PBEsol predicts that ordered Sr0.25Ba0.75S (P4/mmm, No. 123) has a hole effective mass mh* harmonically averaged over directions of 0.546 mₑ, a shear modulus (VRH average) of 27.40 GPa, a Young's modulus E in the Hill approximation of 69.05 GPa, an elastic tensor component C11 of 82.39 GPa and an elastic tensor component C12 of 43.56 GPa.
PBEsol predicts that SnPbTi2O6 (I4mm, No. 107) has a hole effective mass mh* harmonically averaged over directions of 0.551 mₑ, a shear modulus (VRH average) of 40.16 GPa, a Young's modulus E in the Hill approximation of 101.8 GPa, a maximum phonon frequency at Γ (simulation cell) of 823.0 1/cm, a mixing enthalpy with respect to P4mm PbTiO3 and P4mm SnTiO3 of -1.183 meV/atom and a Poisson's ratio (Hill) of 0.267.
LDA gives ordered Sc0.5In0.5N (P3m1, No. 156) (remark: doubtful) a hole effective mass mh* harmonically averaged over directions of 0.698 mₑ.
PBEsol predicts that InGaAlP3 (Cmc21) has a hole effective mass mh* harmonically averaged over directions of 0.310 mₑ, a shear modulus (VRH average) of 40.98 GPa, a Young's modulus E in the Hill approximation of 104.7 GPa, a Poisson's ratio (Hill) of 0.277 and a calculated Vickers hardness (empirical relation) of 6.189 GPa.
OFR2 predicts that RaSnO3 (Pm-3m, No. 221) (remark: doubtful) has a hole effective mass mh* harmonically averaged over directions of 1.073 mₑ.
PBEsol predicts that Mg3Zn4Se7 (R3, No. 146) has a hole effective mass mh* harmonically averaged over directions of 0.329 mₑ, a shear modulus (VRH average) of 21.19 GPa, a Young's modulus E in the Hill approximation of 56.52 GPa, an elastic tensor component C11 of 90.32 GPa and an elastic tensor component C12 of 42.34 GPa.
PBEsol gives MgGa2Se4 (P-42m, No. 111) (remark: doubtful) a hole effective mass mh* harmonically averaged over directions of 0.805 mₑ.
r²SCAN+rVV10+SOC gives ScGa4AlAs6 (P3m1, No. 156) a hole effective mass mh* harmonically averaged over directions of 0.222 mₑ.
optB88-vdW predicts that CdPb5S2Se4 (P1) (remark: doubtful) has a hole effective mass mh* harmonically averaged over directions of 0.227 mₑ.
PBEsol gives SrGa2O4 (Fd-3m, No. 227) a hole effective mass mh* harmonically averaged over directions of 2.638 mₑ, a shear modulus (VRH average) of 27.13 GPa, a Young's modulus E in the Hill approximation of 76.65 GPa, an elastic tensor component C11 of 156.0 GPa and an elastic tensor component C12 of 141.3 GPa.
r2SCAN predicts that Rb4Na2AsP (P-6m2) has a hole effective mass mh* harmonically averaged over directions of 1.011 mₑ.
r²SCAN+D3(BJ) gives W3MoS7O (Pm, No. 6) a hole effective mass mh* harmonically averaged over directions of 0.713 mₑ, a maximum phonon frequency at Γ (simulation cell) of 574.4 1/cm and a mixing enthalpy with respect to Pmm2 W3MoS8 and Pmm2 W3MoO8 of 43.90 meV/atom.
N12 gives ordered Sr0.5Ca0.5ScNO (Pm, No. 6) (remark: doubtful) a hole effective mass mh* harmonically averaged over directions of 1.529 mₑ.
r2SCAN gives Ag5InF8 (I-4) (remark: doubtful) a hole effective mass mh* harmonically averaged over directions of 3.275 mₑ.
PBEsol predicts that CsRb2Au3P2 (R-3m) has a hole effective mass mh* harmonically averaged over directions of 0.646 mₑ, a shear modulus (VRH average) of 9.55 GPa, a Young's modulus E in the Hill approximation of 25.28 GPa, an elastic tensor component C11 of 33.21 GPa and an elastic tensor component C12 of 12.18 GPa.
PBEsol+U gives Sr2HgO3 (I4/mmm, No. 139) a hole effective mass mh* harmonically averaged over directions of 0.710 mₑ.
WC gives Li3OI (Pm-3m, No. 221) a hole effective mass mh* harmonically averaged over directions of 0.912 mₑ.
r2SCAN gives Rb3OBr (Pm-3m, No. 221) a hole effective mass mh* harmonically averaged over directions of 1.103 mₑ.
r²SCAN+D3(BJ) predicts that CuNCO (Cmcm, No. 63) has a hole effective mass mh* harmonically averaged over directions of 1.129 mₑ.
r²SCAN+D3(BJ)-ATM gives Ca4SOF4 (C2/m, No. 12) (remark: doubtful) a hole effective mass mh* harmonically averaged over directions of 1.316 mₑ.
r²SCAN+D3(BJ)-ATM gives CaHgO2 (P63/mmc, No. 194) a hole effective mass mh* harmonically averaged over directions of 1.214 mₑ.
mBEEF gives Rb2TlNO4 (Imm2) (remark: doubtful) a hole effective mass mh* harmonically averaged over directions of 2.701 mₑ.
TASK gives ZnBeSi2As4 (I-4) a hole effective mass mh* harmonically averaged over directions of 0.236 mₑ.
LDA predicts that K2CaCdBiSb (I212121, No. 24) (remark: doubtful) has a hole effective mass mh* harmonically averaged over directions of 0.226 mₑ.